{"formula": "the reaction BCl2* → BCl* + Cl* on Ru(0001)", "xc": "harmonic transition-state theory on optB88-vdW//rev-vdW-DF2", "remark": "the same calculation in rev-vdW-DF2 missed its lab check on barriers", "log10 k_f(200 °C) in s⁻¹": 12.0, "log10 k_f(300 °C) in s⁻¹": 12.1, "log10 k_f(400 °C) in s⁻¹": 12.2, "300 °C reverse rate constant per site at unit coverages, log10(k/s⁻¹)": 2.7}